Calculated properties

Calculations on Cl substituting for Ni at the coincidence interface of Si-terminated NiSi2(111) with Ta-terminated WC-type TaN(0001) (substituting on the most open Ni site, one solute atom per 0.88 nm², matched at 7:12 surface cells, rotated by 10.9°, TaN strained by -1% and -1%) with r²SCAN (remark: not checked against measurements; an idealized interface, with no sites tried inside the TaN; the solute relaxes over 1 Å off that site) yield an E_seg vs. substitutional solute in bulk NiSi2 (E_seg < 0: segregation favored) of -2.60 eV.

Calculations on Ru in place of Ni at the Σ = 5 (310) symmetric tilt grain boundary (tilt axis [001]) in fluorite NiSi2 (substituting on the most open Ni site, one solute atom per 0.92 nm²) with r²SCAN (remark: not checked against measurements) yield an E_seg vs. substitutional solute in bulk NiSi2 (E_seg < 0: segregation favored) of 0.22 eV.